Formula  Space group  Functional  Shear modulus G [GPa]  Young's modulus (Y) [GPa]
BaAu  Pnma  DFT-r2SCAN  13  34
BaPt₂P₃ (barium platinum phosphide)  P2₁/c  DFT-r2SCAN  36  95
Ti₆C₅ (titanium carbide)  C2/m  DFT-r2SCAN  173  408
Ta₂Ni₃Ga intermetallic  P6₃/mmc  DFT-r2SCAN  95  249